Calculated properties

Task: estimate the rev-vdW-DF2 result for the band of the wag of SiH2 bonded to two Si (mixed with the bend of SiH bonded to Cl and two Si; one mode per cell) at the reacting site before the step Cl* + H* → HCl(g) (with both atoms from the first of two neighbouring top atoms that aren't dimerised (SiH-Cl and SiH-H); each site atom also has an outer H) on otherwise H-covered Si(001)-2×1 (2.4 nm² cell).
Answer: vibrational frequency in the harmonic approximation 629 1/cm